Simulation summary

According to r2SCAN, Zn(IO3)2 [P21] has a density of 5.15 g/cm^3, an E_hull (compound itself excluded from the hull) of -88 meV atom⁻¹ and a crystal binding energy relative to isolated atoms of 2.96 eV per atom. As measured, Zn(IO3)2 (phase not stated) has a density of 5.063 g/cm³ (278 K). At the r²SCAN+rVV10 level, LiSr₂CuAs₂ [Pmmn, no. 59] shows a density of 4.83 g/cm^3, an E_hull (compound itself excluded from the hull) of 15 meV atom⁻¹ and a crystal binding energy relative to isolated atoms of 3.69 eV per atom. According to r2SCAN, TaRe [Pm3̄m, no. 221] has a density of 18.84 g/cm^3, a crystal binding energy relative to isolated atoms of 8.26 eV per atom and a total density of states (TDOS) at EF of 0.21 per eV per atom. According to r2SCAN, Th₃ScPb₃Bi [Pm3̄m, no. 221] has a density of 9.93 g/cm^3, an E_hull (compound itself excluded from the hull) of 86 meV atom⁻¹, a crystal binding energy relative to isolated atoms of 4.58 eV per atom and a total density of states (TDOS) at EF of 0.33 per eV per atom. According to r²SCAN+rVV10, RuBi4I2 [I4/m] has a density of 8.25 g/cm^3 and a crystal binding energy relative to isolated atoms of 3.05 eV per atom. According to r2SCAN, kesterite Cu₂ZnSnS₄ has a density of 4.60 g/cm^3, an E_hull (compound itself excluded from the hull) of 3 meV atom⁻¹ and a crystal binding energy relative to isolated atoms of 3.60 eV per atom. In experiments on it, the density is 4.564 g/cm³ (kesterite, 300 K, X-ray). At the rev-vdW-DF2 level, Pt₂GaAl₂ [P3̄m1, no. 164] shows a density of 10.47 g/cm^3, an E_hull (compound itself excluded from the hull) of 25 meV atom⁻¹ and a total density of states (TDOS) at EF of 0.18 per eV per atom. At the r²SCAN+rVV10 level, RbIrS2 [R-3m] shows a density of 6.84 g/cm^3 and a crystal binding energy relative to isolated atoms of 4.50 eV per atom. According to r2SCAN, KNaB2O4 [C2] has a density of 2.44 g/cm^3, an E_hull (compound itself excluded from the hull) of 18 meV atom⁻¹ and a crystal binding energy relative to isolated atoms of 5.64 eV per atom. According to r2SCAN, YTcB₂ [Pnma, no. 62] has a density of 6.85 g/cm^3, an E_hull (compound itself excluded from the hull) of -31 meV atom⁻¹, a crystal binding energy relative to isolated atoms of 6.30 eV per atom and a total density of states (TDOS) at EF of 0.11 per eV per atom. At the r2SCAN level, CaNiBN [P4/nmm, no. 129] shows a density of 4.40 g/cm^3, an E_hull (compound itself excluded from the hull) of -59 meV atom⁻¹, a crystal binding energy relative to isolated atoms of 5.41 eV per atom and a total density of states (TDOS) at EF of 0.12 per eV per atom. Experimentally, it has a density of 4.309 g/cm³ (tetragonal, from X-ray cell). According to r2SCAN, CaI2·H2O [Imm2] has a density of 3.61 g/cm^3, an E_hull (compound itself excluded from the hull) of 42 meV atom⁻¹ and a crystal binding energy relative to isolated atoms of 3.45 eV per atom. According to r2SCAN, Rb2TlBiF6 [I4/m] has a density of 5.36 g/cm^3, an E_hull (compound itself excluded from the hull) of 53 meV atom⁻¹ and a crystal binding energy relative to isolated atoms of 3.70 eV per atom. At the r2SCAN level, RuPd₆Pt₉P₂ [C2/m, no. 12] shows a density of 15.83 g/cm^3, an E_hull (compound itself excluded from the hull) of 35 meV atom⁻¹, a crystal binding energy relative to isolated atoms of 5.13 eV per atom and a total density of states (TDOS) at EF of 0.73 per eV per atom. At the r2SCAN level, Ba₂InNbO₆ [Fm3̄m, no. 225] shows a density of 6.70 g/cm^3, an E_hull (compound itself excluded from the hull) of -61 meV atom⁻¹ and a crystal binding energy relative to isolated atoms of 5.90 eV per atom. According to r²SCAN+rVV10, CuC₂N₃ [Cmcm, no. 63] has a density of 2.83 g/cm^3, an E_hull (compound itself excluded from the hull) of 346 meV atom⁻¹ and a crystal binding energy relative to isolated atoms of 5.33 eV per atom.